Simulation summary

Crystal; Case; Functional; Remark; Result
Ga₂O₃ in the amorphous phase; O atom (bonded to 3 Ga at 1.80 to 1.89 Å), defect-free, quenched sample 2; r2SCAN meta-GGA; "such values missed their lab check; a learned potential made the glass"; "nuclear quadrupole coupling constant C_Q of ¹⁷O 4.28 MHz; quadrupolar asymmetry 0.47"
amorphous InGaZnO₄ with a low mass density of 4.75 g cm⁻³; "O atom (bonded to 2 In and 1 Ga; to 3 In and 1 Ga without the defect; 3.29 Å from the defect) at an O vacancy holding one H (charge +1; as H on metal; the missing O was bonded to 2 In, 1 Ga and 1 Zn; nearest metals Zn at 2.1 Å, Ga at 2.2 Å, In at 2.6 Å, In at 2.7 Å and Ga at 3.3 Å)"; HSE06 on r2SCAN geometries; "such values missed their lab check; a learned potential made the glass"; nuclear quadrupole coupling constant C_Q of ¹⁷O 2.44 MHz
non-crystalline In–Ga–Zn oxide with [In]:[Ga]:[Zn] = 1:1:2; "O atom (bonded to 1 In, 1 Ga and 2 Zn; 3.87 Å from the defect) at interstitial H (charge -1; as H on metal; nearest metals Zn at 1.7 Å, In at 1.9 Å, Zn at 2.7 Å, Ga at 2.9 Å and Zn at 3.4 Å)"; HSE06 on r2SCAN geometries; "such values missed their lab check; a learned potential made the glass; usually not the lowest form at this charge; includes a lasting rearrangement of the glass"; nuclear quadrupole coupling constant C_Q of ¹⁷O -2.82 MHz
amorphous Ga-Zn oxide (Ga:Zn = 2:1); "O atom (bonded to 2 Ga and 1 Zn; 2.79 Å from the defect) at an O vacancy holding one H (charge +1; as H on metal; the missing O was bonded to 3 Ga; nearest metals Ga at 1.9 Å, Ga at 2.4 Å, Ga at 2.6 Å, Ga at 3.0 Å and Zn at 3.3 Å)"; r2SCAN meta-GGA; "such values missed their lab check; a learned potential made the glass; includes a lasting rearrangement of the glass"; "nuclear quadrupole coupling constant C_Q of ¹⁷O -4.24 MHz; quadrupolar asymmetry 0.85"